| Crystal | Case | Method | Remark | off-normal tilt of the molecular chains [°] |
|---|---|---|---|---|
| hydroxylated α-Al₂O₃(0001) slab with 15.3 bridging OH per nm² of surface | ordered monolayer of the silanetriol C11H27NO3Si (O-H* + R-Si(OH)3 → O-Si(OH)2R* + H2O, R = 11-aminoundecyl), molecular coverage 5.11 nm⁻², 1 per periodic cell | rev-vdW-DF2 | this kind of calculation missed its lab check; such tilts were far too large; the silanes aren't cross-linked | 2 |
| bare Rh(111) | ordered monolayer of the amine C4H11N (R-NH2 → RNH2*, R = butyl), 5.36 molecules per nm², 1 per cell | rev-vdW-DF2 | this kind of calculation missed its lab check; such tilts were far too large | 5 |